{"formula": "B₂O₃", "sg": "Pbcn", "xc": "AFQMC on cohesion (with the RPA's size correction)", "AFQMC cohesive energy [eV per atom]": 6.62, "relative correlation contribution to the cohesive energy [%]": 27, "measured": "B2O3 (phase not stated): cohesive energy = 3145.7 kJ/mol (298 K, standard enthalpy of atomisation)"}